Simulation summary

orthorhombic indium molybdate by r2SCAN → electron occupation of the 5s subshell per indium atom 0.5, In 5s-band center vs. VBM (occupied states) -5.26 eV, electron occupation of the 5p subshell per indium atom 0.6, In 5p-band center vs. VBM (occupied states) -3.52 eV, electron occupation of the 4d subshell per molybdenum atom 3.4, Mo 4d-band center vs. VBM (occupied states) -3.33 eV
ordered Ba0.5Sr0.5AuAs (P-3m1, No. 164) by r2SCAN+rVV10 → electron occupation of the 5p subshell per barium atom 6.0, centre of gravity of the occupied Ba 5p states with respect to the Fermi energy -14.10 eV, electron occupation of the 5d subshell per gold atom 9.7, centre of gravity of the occupied Au 5d states with respect to the Fermi energy -5.23 eV, electron occupation of the 4s subshell per arsenic atom 1.8, centre of gravity of the occupied As 4s states with respect to the Fermi energy -11.35 eV
Nd3Cu4Sn4 (Immm, No. 71) by r2SCAN → electron occupation of the 5d subshell per neodymium atom 2.3, centre of gravity of the occupied Nd 5d states with respect to the Fermi energy -2.18 eV, electron occupation of the 3d subshell per copper atom 9.7, centre of gravity of the occupied Cu 3d states with respect to the Fermi energy -2.93 eV, electron occupation of the 5s subshell per tin atom 1.4, centre of gravity of the occupied Sn 5s states with respect to the Fermi energy -7.62 eV
Pt3Zn3Ga (R-3m, No. 166) by r2SCAN → electron occupation of the 5d subshell per platinum atom 9.3, centre of gravity of the occupied Pt 5d states with respect to the Fermi energy -3.88 eV, electron occupation of the 3d subshell per zinc atom 10, centre of gravity of the occupied Zn 3d states with respect to the Fermi energy -7.70 eV, electron occupation of the 4s subshell per gallium atom 1.3, centre of gravity of the occupied Ga 4s states with respect to the Fermi energy -7.62 eV
Li2CaOsO6 (P21/c, No. 14) by r2SCAN → electron occupation of the 5d subshell per osmium atom 4.6, Os 5d-band center vs. VBM (occupied states) -5.54 eV, electron occupation of the 2p subshell per oxygen atom 4.9, O 2p-band center vs. VBM (occupied states) -2.08 eV
YPt7Bi2P2 (I4/mmm, No. 139) by r2SCAN → electron occupation of the 6p subshell per bismuth atom 3.0, centre of gravity of the occupied Bi 6p states with respect to the Fermi energy -3.35 eV, electron occupation of the 3p subshell per phosphorus atom 3.4, centre of gravity of the occupied P 3p states with respect to the Fermi energy -5.15 eV
La2NbRh4As3 (P-4m2, No. 115) by r2SCAN → electron occupation of the 5d subshell per lanthanum atom 2.2, centre of gravity of the occupied La 5d states with respect to the Fermi energy -2.73 eV, electron occupation of the 4f subshell per lanthanum atom 0.2, centre of gravity of the occupied La 4f states with respect to the Fermi energy -1.96 eV, electron occupation of the 4d subshell per niobium atom 4.2, centre of gravity of the occupied Nb 4d states with respect to the Fermi energy -2.65 eV
thortveitite-type calcium pyroarsenate by r2SCAN → electron occupation of the 4s subshell per arsenic atom 0.5, As 4s-band center vs. VBM (occupied states) -8.04 eV, electron occupation of the 4p subshell per arsenic atom 1.2, As 4p-band center vs. VBM (occupied states) -4.26 eV, electron occupation of the 2p subshell per oxygen atom 5.1, O 2p-band center vs. VBM (occupied states) -1.87 eV
ZrTiC (C2/m, No. 12) by r2SCAN → electron occupation of the 4d subshell per zirconium atom 3.0, centre of gravity of the occupied Zr 4d states with respect to the Fermi energy -2.27 eV, electron occupation of the 3d subshell per titanium atom 2.7, centre of gravity of the occupied Ti 3d states with respect to the Fermi energy -2.05 eV, electron occupation of the 2p subshell per carbon atom 3.3, centre of gravity of the occupied C 2p states with respect to the Fermi energy -3.49 eV
CaYIn4O8 (R3m, No. 160) by r2SCAN → electron occupation of the 4d subshell per yttrium atom 1.1, centre of gravity of the occupied Y 4d states with respect to the Fermi energy -5.88 eV, electron occupation of the 5s subshell per indium atom 0.7, centre of gravity of the occupied In 5s states with respect to the Fermi energy -7.05 eV, electron occupation of the 5p subshell per indium atom 0.7, centre of gravity of the occupied In 5p states with respect to the Fermi energy -5.80 eV
Ca2Sc4P3O2 (I4/mmm, No. 139) by r2SCAN → electron occupation of the 3d subshell per scandium atom 1.8, centre of gravity of the occupied Sc 3d states with respect to the Fermi energy -3.37 eV, electron occupation of the 3p subshell per phosphorus atom 4.4, centre of gravity of the occupied P 3p states with respect to the Fermi energy -3.63 eV, electron occupation of the 2p subshell per oxygen atom 5.0, centre of gravity of the occupied O 2p states with respect to the Fermi energy -6.46 eV
Li4RhPdCd2 (P-4m2, No. 115) by r2SCAN → electron occupation of the 4d subshell per rhodium atom 8.9, centre of gravity of the occupied Rh 4d states with respect to the Fermi energy -1.59 eV, electron occupation of the 4d subshell per palladium atom 9.7, centre of gravity of the occupied Pd 4d states with respect to the Fermi energy -2.71 eV, electron occupation of the 4d subshell per cadmium atom 10, centre of gravity of the occupied Cd 4d states with respect to the Fermi energy -8.88 eV
Y2VPt9 (P4/mmm) by r2SCAN → electron occupation of the 4d subshell per yttrium atom 2.2, centre of gravity of the occupied Y 4d states with respect to the Fermi energy -3.49 eV, electron occupation of the 3d subshell per vanadium atom 3.7, centre of gravity of the occupied V 3d states with respect to the Fermi energy -2.29 eV, electron occupation of the 5d subshell per platinum atom 9.0, centre of gravity of the occupied Pt 5d states with respect to the Fermi energy -3.32 eV
Cs3LuSb2O6 (P-3m1) by r2SCAN → electron occupation of the 5s subshell per antimony atom 1.3, Sb 5s-band center vs. VBM (occupied states) -6.66 eV, electron occupation of the 5p subshell per antimony atom 1.8, Sb 5p-band center vs. VBM (occupied states) -3.21 eV, electron occupation of the 2p subshell per oxygen atom 5.1, O 2p-band center vs. VBM (occupied states) -2.18 eV
BaRh2As2 (C2/c) by r2SCAN → electron occupation of the 5p subshell per barium atom 6.0, centre of gravity of the occupied Ba 5p states with respect to the Fermi energy -13.89 eV, electron occupation of the 4d subshell per rhodium atom 8.4, centre of gravity of the occupied Rh 4d states with respect to the Fermi energy -2.91 eV, electron occupation of the 4s subshell per arsenic atom 1.6, centre of gravity of the occupied As 4s states with respect to the Fermi energy -11.79 eV
Cs2KTl3Br6 (C2/m, No. 12) by r2SCAN+rVV10 → electron occupation of the 5p subshell per cesium atom 6.0, Cs 5p-band center vs. VBM (occupied states) -6.99 eV, electron occupation of the 3p subshell per potassium atom 6.0, K 3p-band center vs. VBM (occupied states) -12.35 eV, electron occupation of the 6s subshell per thallium atom 1.9, Tl 6s-band center vs. VBM (occupied states) -3.50 eV
CaSc3 (P-6m2) by r2SCAN → electron occupation of the 3d subshell per scandium atom 1.9, centre of gravity of the occupied Sc 3d states with respect to the Fermi energy -0.70 eV
C4HClN2S2 (P21/c, No. 14) by r2SCAN+rVV10 → electron occupation of the 2p subshell per carbon atom 2.5, C 2p-band center vs. VBM (occupied states) -5.86 eV, electron occupation of the 1s subshell per hydrogen atom 0.6, H 1s-band center vs. VBM (occupied states) -6.81 eV, electron occupation of the 2p subshell per nitrogen atom 3.5, N 2p-band center vs. VBM (occupied states) -4.19 eV
CaY3Ir (P21/m, No. 11) by r2SCAN → electron occupation of the 4d subshell per yttrium atom 2.1, centre of gravity of the occupied Y 4d states with respect to the Fermi energy -1.65 eV, electron occupation of the 5d subshell per iridium atom 8.1, centre of gravity of the occupied Ir 5d states with respect to the Fermi energy -2.81 eV
MgSn2O5 (Cmcm, No. 63) by r2SCAN → electron occupation of the 5s subshell per tin atom 0.6, Sn 5s-band center vs. VBM (occupied states) -6.13 eV, electron occupation of the 5p subshell per tin atom 0.9, Sn 5p-band center vs. VBM (occupied states) -3.43 eV, electron occupation of the 2p subshell per oxygen atom 5.1, O 2p-band center vs. VBM (occupied states) -2.01 eV
MgRu5Si4 (P4/mmm, No. 123) by r2SCAN → electron occupation of the 4d subshell per ruthenium atom 7.7, centre of gravity of the occupied Ru 4d states with respect to the Fermi energy -2.70 eV, electron occupation of the 3p subshell per silicon atom 2.6, centre of gravity of the occupied Si 3p states with respect to the Fermi energy -4.85 eV
BaAgTe2 (P4/nmm, No. 129) by r2SCAN+rVV10 → electron occupation of the 5p subshell per tellurium atom 4.9, centre of gravity of the occupied Te 5p states with respect to the Fermi energy -3.39 eV
ScCoAl4 (Cmcm, No. 63) by r2SCAN → electron occupation of the 3d subshell per scandium atom 1.9, centre of gravity of the occupied Sc 3d states with respect to the Fermi energy -1.95 eV, electron occupation of the 3d subshell per cobalt atom 8.1, centre of gravity of the occupied Co 3d states with respect to the Fermi energy -1.69 eV, electron occupation of the 3p subshell per aluminum atom 2.2, centre of gravity of the occupied Al 3p states with respect to the Fermi energy -3.54 eV
ScPdGa3 (Pm-3m, No. 221) by r2SCAN → electron occupation of the 3d subshell per scandium atom 2.0, centre of gravity of the occupied Sc 3d states with respect to the Fermi energy -2.31 eV, electron occupation of the 4d subshell per palladium atom 9.2, centre of gravity of the occupied Pd 4d states with respect to the Fermi energy -4.14 eV, electron occupation of the 4s subshell per gallium atom 1.1, centre of gravity of the occupied Ga 4s states with respect to the Fermi energy -6.87 eV
SrAg5Se4 (Immm, No. 71) by r2SCAN → electron occupation of the 4d subshell per silver atom 9.8, centre of gravity of the occupied Ag 4d states with respect to the Fermi energy -3.73 eV, electron occupation of the 4p subshell per selenium atom 5.0, centre of gravity of the occupied Se 4p states with respect to the Fermi energy -2.73 eV
C19H18N2 (P-1, No. 2) by r2SCAN+rVV10 → electron occupation of the 2p subshell per carbon atom 2.8, C 2p-band center vs. VBM (occupied states) -4.77 eV, electron occupation of the 1s subshell per hydrogen atom 0.7, H 1s-band center vs. VBM (occupied states) -5.33 eV, electron occupation of the 2p subshell per nitrogen atom 3.5, N 2p-band center vs. VBM (occupied states) -3.51 eV
LiCu2Ge (Fm-3m, No. 225) by r2SCAN → electron occupation of the 3d subshell per copper atom 9.8, centre of gravity of the occupied Cu 3d states with respect to the Fermi energy -3.40 eV, electron occupation of the 4s subshell per germanium atom 1.5, centre of gravity of the occupied Ge 4s states with respect to the Fermi energy -9.31 eV, electron occupation of the 4p subshell per germanium atom 3.7, centre of gravity of the occupied Ge 4p states with respect to the Fermi energy -3.72 eV
ZnMo2O4 (P-1, No. 2) by r2SCAN+U → electron occupation of the 3d subshell per zinc atom 9.9, Zn 3d-band center vs. VBM (occupied states) -6.68 eV, electron occupation of the 4d subshell per molybdenum atom 3.9, Mo 4d-band center vs. VBM (occupied states) -3.90 eV, electron occupation of the 2p subshell per oxygen atom 5.0, O 2p-band center vs. VBM (occupied states) -4.94 eV
Rb2Au3Tl (Pmma, No. 51) by r2SCAN → electron occupation of the 6p subshell per thallium atom 2.2, centre of gravity of the occupied Tl 6p states with respect to the Fermi energy -2.13 eV
Ru2MnGa (P4/mmm) by r2SCAN → electron occupation of the 4p subshell per gallium atom 2.2, centre of gravity of the occupied Ga 4p states with respect to the Fermi energy -3.99 eV
Sc4CuAl (Cm, No. 8) by r2SCAN → electron occupation of the 3d subshell per scandium atom 1.8, centre of gravity of the occupied Sc 3d states with respect to the Fermi energy -1.20 eV, electron occupation of the 3d subshell per copper atom 9.6, centre of gravity of the occupied Cu 3d states with respect to the Fermi energy -3.48 eV, electron occupation of the 3p subshell per aluminum atom 2.8, centre of gravity of the occupied Al 3p states with respect to the Fermi energy -2.04 eV
Sc2Mn3Si4 (P21/c, No. 14) by r2SCAN → electron occupation of the 3d subshell per scandium atom 2.1, centre of gravity of the occupied Sc 3d states with respect to the Fermi energy -2.36 eV, electron occupation of the 3d subshell per manganese atom 5.9, centre of gravity of the occupied Mn 3d states with respect to the Fermi energy -2.50 eV, electron occupation of the 3p subshell per silicon atom 3.1, centre of gravity of the occupied Si 3p states with respect to the Fermi energy -3.66 eV